{"formula": "subsurface interstitial N under the Ru(10-10) surface", "case": "the most weakly bound atom of an adsorbed layer of 4.3 N atoms/nm² (3 per cell), with the others left on the surface, most stable site up to 2.15 Å deep", "xc": "rev-vdW-DF2", "vibrational frequency of N in the fixed host (lowest of three modes) [cm⁻¹]": 332, "vibrational frequency of N in the fixed host (middle of three modes) [cm⁻¹]": 500, "vibrational frequency of N in the fixed host (highest of three modes) [cm⁻¹]": 729}